orthorhombic ZrSF2 (space group Pmma), (111) facet; r2SCAN meta-GGA; surface energy γ 0.50 J/m²
SnO2 (space group P321); r2SCAN meta-GGA; shear elastic modulus 93 GPa; Young modulus 242 GPa; vs measured: SnO2 (P42/mnm): Young's modulus = 230 GPa (typical, dense ceramic); SnO2 (rutile, P42/mnm): shear modulus = 101.67 GPa (298 K, Hill average from single-crystal constants, ultrasonic pulse)
triclinic In15GeIrSi7O40 (space group P1); r²SCANh; E_f -2.14 eV per atom
cubic Na4Cu6ZnP16 (space group I-43m); DFT (PBEsol); shear elastic modulus 33 GPa; Young modulus 87 GPa
Bi2O3 (space group P42/n); r2SCAN meta-GGA; ρ_calc 9.07 g cm⁻³; crystal binding energy relative to isolated atoms 3.86 eV per atom; vs measured: Bi2O3 (P21/c): cohesive energy = 1735.6 kJ/mol (298.15 K, enthalpy of atomisation at 298 K); Bi2O3 (α (bismite), P21/c): density = 9.371 g/cm³ (298 K, X-ray density)
tetragonal Ti4Al2Sb (space group P4/nmm); r2SCAN meta-GGA; calculated band-gap energy 0.00 eV
monoclinic HgScInSnS6 (space group P2/c); HSE06 hybrid DFT; calculated band-gap energy 2.00 eV
tetragonal KCu2GeSe4 (space group I-42m); r²SCAN+rVV10; cell volume per atom 23.0 Å3/atom